Simulation summary

bare Si0.25Ge0.75(001)-2×1, band of the Si-H stretch of SiH bonded to two Ge and Si (one mode per cell) at the reacting site after the step AsH3(g) → AsH2* + H* (at the two atoms of one dimer (bare Si and bare Si)), 2.5 nm² cell; r²SCAN+rVV10 (remark: not checked against measurements; the product may have lower forms); out-of-plane IR intensity per cell 14 km/mol
(101) surface of α-cristobalite SiO2 with 4.9 Q³ silanols/nm², band of the bend of CH bonded to two C and O (2 modes per cell) at the reacting site after the step O-HfCl3* + iPrOH → O-HfCl2(OiPr)* + HCl (earlier: HfCl4 binds at O-H and loses Cl as HCl), 1.6 nm² cell; DFT-PBEsol (remark: not checked against measurements; another conformer than in r2SCAN+rVV10; the product may have lower forms; rough, from few k-points); I_IR per cell (in-plane, x + y) 9.3 km/mol
amorphous InGaZnO4 with 6.9 OH per nm², band of the skeletal bend at C bonded to three C and N (mixed with the rock of CH3 bonded to C; the highest in wavenumber of 3 such; one mode per cell) at the reacting site before the step O-H* + O-SiH2(NHtBu)* → (O)2SiH2* + tBuNH2 (earlier: SiH2(NHtBu)2 binds at O-H and loses NHtBu as tBuNH2), 1.2 nm² cell; r²SCAN+rVV10 (remark: not checked against measurements; one small patch, and a learned potential made the glass); out-of-plane IR intensity per cell 0.0 km/mol
clean Ru(0001) surface, band of the umbrella of CH3 bonded to three Ru (one mode per cell) at the reacting site after the step NMe2* → NMe* + CH3* (earlier: NMe2 is adsorbed alone), 1.0 nm² cell; DFT-PBEsol (remark: not checked against measurements; the product may have lower forms); out-of-plane IR intensity per cell 20 km/mol
H-terminated Si(111) (one H per surface Si atom), band of the torsion of CH3 bonded to N (mixed with the Hf-N stretch of N bonded to two C and Hf; torsion of CH3 bonded to C; one mode per cell) at the reacting site after the step Si-H* + Hf(NEtMe)4 → Si-Hf(NEtMe)3* + HNEtMe, 1.2 nm² cell; rev-vdW-DF2 (remark: not checked against measurements; the product may have lower forms); out-of-plane IR intensity per cell 0.0 km/mol
hydroxylated (-111) surface of monoclinic HfO2 with 2.3 terminal OH/nm² and 2.3 bridging OH/nm², band of the antisymmetric Hf-O stretch of O bonded to three Hf and Mo (mixed with the symmetric Mo-F stretch of F bonded to Hf and Mo; the 2nd highest in wavenumber of 3 such; one mode per cell) at the reacting site after the step O-MoF5* + H2O → O-MoF4(OH)* + HF (earlier: MoF6 binds at O-H and loses F as HF), 1.3 nm² cell; r²SCAN+rVV10 (remark: not checked against measurements; other bonds also changed, which the equation doesn't show; the product may have lower forms); out-of-plane IR intensity per cell 1.7 km/mol
β-Si3N4(0001) with 6.0 NH2 and 6.0 NH per nm², band of the C-C stretch of CH bonded to two C (mixed with the bend of CH bonded to two C; the 2nd highest in wavenumber of 3 such; one mode per cell) at the reacting site after the step N-H* + SiPh(OMe)3 → N-SiPh(OMe)2* + MeOH, 1.5 nm² cell; rev-vdW-DF2 (remark: not checked against measurements; the product may have lower forms); out-of-plane IR intensity per cell 0.3 km/mol
hydroxylated α-Al2O3(0001), with 15.3 bridging OH per nm², band of the Mo-F stretch of F bonded to Mo (the higher in wavenumber of 2 such; one mode per cell) at the reacting site before the step O-H* + O-MoF5* → (O)2MoF4* + HF (earlier: MoF6 binds at O-H and loses F as HF), 1.4 nm² cell; DFT-PBEsol (remark: not checked against measurements); out-of-plane IR intensity per cell 67 km/mol
AlN(10-10) surface with each top-layer Al capped by one NH2 and each top-layer N by one H, band of the Al-N stretch of NH2 bonded to Al (the higher in wavenumber of 2 such; one mode per cell) at the reacting site before the step N-H* + HfCl4 → N-HfCl3* + HCl, 0.9 nm² cell; r²SCAN+rVV10 (remark: not checked against measurements; less sure, as it couples to atoms that were held); out-of-plane IR intensity per cell 130 km/mol
clean W(110) surface, band of the W-O stretch of O bonded to Mo and W (mixed with the Mo-O stretch of O bonded to Mo and W; one mode per cell) at the reacting site before the step MoO2Cl* → MoO2* + Cl* (earlier: MoO2Cl2 dissociates at its bond to Cl), 1.1 nm² cell; rev-vdW-DF2 (remark: not checked against measurements; other bonds also changed, which the equation doesn't show); out-of-plane IR intensity per cell 9.6 km/mol
bare Si0.75Ge0.25(001)-2×1, band of the symmetric As-H stretch of AsH2 bonded to Si (one mode per cell) at the reacting site after the step AsH3(g) → AsH2* + H* (at the two atoms of one dimer (bare Si and bare Si)), 2.4 nm² cell; DFT-PBEsol (remark: not checked against measurements; the product may have lower forms; rough, from few k-points); I_IR per cell (in-plane, x + y) 51 km/mol
clean Al(111) surface, band of the antisymmetric C-H stretch of CH3 bonded to N (2 modes per cell) at the reacting site after the step SiMe3(NMe2) → SiMe3* + NMe2*, 1.1 nm² cell; r²SCAN+rVV10 (remark: not checked against measurements; the product may have lower forms); out-of-plane IR intensity per cell 13 km/mol
p(2×2)-O on Ir(111) at a quarter monolayer in fcc hollows, band of the C-C stretch of CH bonded to two C and Ru (the lower in wavenumber of 2 such; one mode per cell) at the reacting site after the step RuCp2 → Ru(C5H5)* + C5H5*, 1.0 nm² cell; rev-vdW-DF2 (remark: not checked against measurements; the product may have lower forms); out-of-plane IR intensity per cell 3.8 km/mol
clean GaN(10-10) slab, band of the rock of CH3 bonded to Si (the highest in wavenumber of 3 such; 3 modes per cell) at the reacting site after the step SiMe3(NMe2) → SiMe3* + NMe2*, 1.0 nm² cell; DFT-PBEsol (remark: not checked against measurements; the product may have lower forms); out-of-plane IR intensity per cell 50 km/mol
bare MgO(100), band of the symmetric C-H stretch of CH3 bonded to Mg and Si (one mode per cell) at the reacting site after the step SiMe3(NMe2) → SiMe3* + NMe2*, 1.4 nm² cell; HSE06-D3(BJ) (remark: not checked against measurements; the product may have lower forms); out-of-plane IR intensity per cell 0.3 km/mol
bare Mo(110), band of the rock of CH3 bonded to Ga (the higher in wavenumber of 2 such; one mode per cell) at the reacting site after the step GaMe3 → GaMe2* + Me*, 1.1 nm² cell; rev-vdW-DF2 (remark: not checked against measurements; the product may have lower forms); out-of-plane IR intensity per cell 14 km/mol